DFT results

DFT (PBEsol) run on Li3Mg2, (110) film, about 9 Å thick, with Sc for the outermost Li finished: work function Φ = 3.33 eV
rev-vdW-DF2 run on platinum palladium silicide (PtPdSi2) (space group Pmc21), (010) surface, 18.2 Å slab finished: calculated bandgap energy = 0.00 eV
DFT (PBEsol) run on zirconium carbide (Zr3C2) (space group R-3c), (0001) surface, 10.7 Å slab finished: density of states N(E) averaged over approximately EF ± 0.4 eV = 0.727 states/eV per atom
r2SCAN meta-GGA run on Ti, (0001) film, about 14 Å thick finished: work function Φ = 4.54 eV
DFT (PBEsol) run on intermetallic LiAuSn2 (space group P-3m1) finished: heat of formation = -0.32 eV/atom
DFT (PBEsol) run on In2AlAs2Sb (space group Imm2), (010) surface, 8.6 Å slab finished: EA = 4.03 eV
DFT-LDA run on TaNbAsP (space group Imm2), (010) surface, 3.4 Å slab (remark: doubtful: it includes the strain energy of another functional's geometry) finished: surface formation energy = 2.23 J m⁻²
HSE06 hybrid DFT run on Mo3Se2S4, sheet finished: IP = 6.09 eV
DFT-LDA run on MoCrB4 (space group R-3m), P substituting for B (site 4 of 4), 4.17% P finished: density of states N(E) averaged over approximately EF ± 0.4 eV = 0.373 states/eV per atom
r2SCAN meta-GGA run on scheelite-type strontium tungstate, N_O center, 6.25% N-doped finished: lattice parameter a = 5.456 Å, c = 11.99 Å, average distance from the dopant site to its nearest neighbor = 1.859 Å, ΔV/V (per-atom volumes) = 0.784 %
PBE+D3(BJ) run on Si3C (space group P3m1) finished: calculated bandgap energy = 0.00 eV
DFT (PBE) run on Ga5Al3N8 (space group P3m1), neutral Ga vacancy (site 5 of 5), 48-atom cell finished: total spin magnetic moment of the cell = 3 μB, largest local magnetic moment (spin contribution) = 0.538 μB
HSE06@PBE run on InGaAlN3 (space group P21), (100) surface, 14.7 Å film finished: IP = 6.39 eV
DFT-LDA run on triiron aluminide (space group Fm-3m), Sn_Al center, 1 in every 8 substituted finished: density of states N(E) averaged over approximately EF ± 0.4 eV = 1.071 states/eV per atom, spin polarization around the Fermi energy = -9.51 %, total spin magnetic moment of the cell = 43.53 μB, largest local magnetic moment (spin contribution) = 2.326 μB
HSE06@PBE run on Cd4S3Se (space group Cm) finished: calculated bandgap energy = 1.83 eV
DFT (PBE) run on Pb6Te2SSe3 (space group Cm) finished: V/N = 32.7 Å^3/atom